Q: What does r2SCAN give for V2Pd3 (I4/mmm)?
A: The formation energy from the elements is -0.23 eV/atom.